Computed values

We ran r2SCAN molecular dynamics on the recoil ejection of SiF2 from the surface of α-quartz SiO2(0001) with 9.7 geminal silanols per nm², then modified (OH replaced by F: 6.3 per nm²) (single trajectory, recoil energy 17.77 eV, whole SiF2 group kicked along the outward surface normal, 2 Si–O bonds to the surface, group's Si atom 1.28 Å below the topmost atom, 1.44 nm² cell, 0 K) (remark: may be off, as the trajectory didn't conserve energy well) and found that its max. SiF2 restoring force is 9.43 eV/Å, its upward displacement of the SiF2 at maximum restoring force is 1.28 Å, its SiF2O exit angle relative to the normal as it clears the surface is 37 deg, its E_∥ of SiF2O as it clears the surface is 0.21 eV, its ro-vibrational KE of SiF2O upon detachment from the surface is 1.40 eV and its slab kinetic energy as SiF2O clears the surface is 5.55 eV.
We ran r2SCAN on r2SCAN+rVV10 geometries on a C atom (bonded to 3 H and Si; C-Si 1.86 Å) of intact adsorbed SiMe3(OMe) on bare, unpassivated (0001) surface of the α polymorph of Al2O3 (adsorption density 0.73 nm⁻²) (remark: at best metastable, as a reacted form is lower) and found that its ground-state Bader charge of C is -0.73 e, its Bader atomic charge q(C) in the core-hole final state, hole charge counted is -1.39 e and its increase in the adsorbate's Bader electron population with the core hole (an overestimate of the charge transfer) is 0.06.
We ran HSE06 on r2SCAN+rVV10 geometries on antipolar orthorhombic (Pbca) HfO2 with Ce on 6.25% of the cation sites (clamped to the polar phase's (001) plane at -3% biaxial strain, in its own lowest orientation, one quasi-random Hf30Ce2O64 cell) (remark: not checked against measurements) and found that its offset of the highest occupied level from that of the polar Pca2_1 film, aligned at the anions is -0.21 eV and its conduction-band offset relative to the polar Pca21 film (anion-aligned) is -0.14 eV.
We ran ωB97M-V/C-PCM//B3LYP-D4 on the aqueous oxidation of the Ge-Si bond of GeH(GeH3)2-SiH3 (a cluster model of SiGe) by peracetic acid (3 further explicit waters, etchant at 1 mol/L, one-step oxidation) (remark: this method missed its lab check) and found that its Gibbs free energy of association of the separated reactants into the reactant complex at 25 °C is 37.5 kJ/mol, its Gibbs energy of the transition state relative to the separated reactants (Ge-O forms, Si-O forms, Ge-Si breaks, O-O breaks and 4 H transfers, 25 °C) is 122.5 kJ/mol and its Gibbs free energy of the product complex relative to the separated reactants at 25 °C is -385.3 kJ/mol.
We ran harmonic transition-state theory on r2SCAN+rVV10//rev-vdW-DF2 on CH2N(CH2)NH2* dissociation into CH2NCH2* and NH2* on Cu(111) (remark: the same calculation in rev-vdW-DF2 missed its lab check on barriers) and found that its log10 k_fwd (s⁻¹) at 200 °C is 6.0, its log10 k_fwd (s⁻¹) at 300 °C is 7.5, its log10 k_fwd (s⁻¹) at 400 °C is 8.6 and its log10 of the reverse rate constant in s⁻¹ at 300 °C, per site at unit coverages is -3.1.
When Mg/Mo co-doped rocksalt AlN with 25% Mg and 8.33% Mo on the cation sites (zero external stress, random alloy modelled by one Al32Mg12Mo4N48 SQS) is calculated with r2SCAN+rVV10, the V per cation is 17.71 Å3.
We ran PBEsol + transition-state theory with r2SCAN vibrations on Zr on Si's site paired with one Si vacancy in Zr2Si (space group I4/mcm) (remark: the same calculation in r2SCAN missed its lab check on diffusion in compounds) and found that its lg D of the migrating defect in the [001] direction (c axis), D in cm² s⁻¹, 300 °C is -20.3.
We ran CCSD(T)//PBE0-D3(BJ) on the gas-phase reaction TiCl3(NC4H8) → TiCl3 + NC4H8 (NC4H8: pyrrolidino) (remark: not checked against measurements) and found that its bond dissociation enthalpy, ΔH_298 is 321.1 kJ/mol.